DFT results

Calculations on Cu<sub>2</sub>GaHf<sub>2</sub> in #127 with r²SCAN yield an a-axis lattice constant of 6.533 Å, a c-axis lattice parameter of 3.841 Å, a mass density of 11.22 g/cm^3, an average nearest-neighbor distance of 2.543 Å and a min. internuclear distance of 2.410 Å.

Calculations on a (100)-oriented surface of N<sub>5</sub>Nb<sub>2</sub>Zr<sub>3</sub> in #12 (film thickness 18.4 Å) with HSE06 yield a density of states within about 0.2 eV of the Fermi energy of 0.213 states/eV per atom.

With r²SCAN, we obtain for Ag<sub>3</sub>F<sub>7</sub>Fe in #8 a density of states within about 0.4 eV of the Fermi energy of 0.301 states/eV per atom, a spin polarization ratio near the Fermi energy of 63.92 % and a maximum local spin moment of 4.094 μ_B.

Calculations on the point defect O<sub>i</sub><sup>0</sup> in Al<sub>4</sub>CoRh<sub>3</sub> in #123 (32-atom supercell, referenced to the pure elements) with GGA-PBEsol yield a defect formation energy of 0.7 eV.